Simulation summary

Q: What does transition-state theory on rev-vdW-DF2//r2SCAN+rVV10 (no better than guessing on published processes) give for the initial uptake of Mo(C6H6)2 after the inhibitor aniline (100 Pa; a full layer wherever it stays) on bare Mo(110) vs. a-SiO₂ (4.1 OH/nm²) (precursor at 10 Pa) (remark: this method missed its lab check on sticking probabilities; first steps on ideal surfaces, not a film's selectivity; one patch of a glass that a learned potential made; the limits are for a further step that takes 1 s or no time; the slab has a lower form; this approach missed its lab check on selectivity; uptake on Mo(110) is rough; uptake on SiO2 may be too low)?
A: The lower bound on the base-10 logarithm of the uptake rate on Mo(110) relative to SiO₂ at 150 °C is -15.5, the lower bound on the base-10 logarithm of the uptake rate on Mo(110) relative to SiO₂ at 250 °C is -12.6, the lower bound on the base-10 logarithm of the uptake rate on Mo(110) relative to SiO₂ at 350 °C is -10.6, the upper limit of log10 of the uptake rate on Mo(110) over that on SiO₂ at 150 °C is -12.0, the upper limit of log10 of the uptake rate on Mo(110) over that on SiO₂ at 250 °C is -7.2 and the upper limit of log10 of the uptake rate on Mo(110) over that on SiO₂ at 350 °C is -3.9.